First-principles data

a single Cu adatom on one layer of pseudomorphic Zn on Cu(100) by r2SCAN+rVV10 (remark: the added element's arrangement is assumed) => shortest interatomic distance to Zn at the top of the lowest hopping barrier 2.33 Å, adatom z coordinate at the saddle point of the easiest hop, with the clean surface's topmost atom at z = 0 1.86 Å, Bader partial charge at the lowest-barrier hop's transition state -0.11 e, abs(ms) of the adatom from Hirshfeld partitioning, saddle point of the lowest-barrier hop 0.00 μB
single Zn adatom on the Zn(0001) surface by r2SCAN+rVV10 => shortest distance to an Zn atom at the most stable adsorption site 2.77 Å, vertical distance above the outermost atom of the clean surface, at the minimum-energy site 2.41 Å, net atomic charge from Bader analysis at the most stable site 0.00 e, magnitude of the adatom's Hirshfeld magnetic moment (spin only) at the lowest-energy site 0.00 μB, E(hcp) − E(fcc) 0.004 eV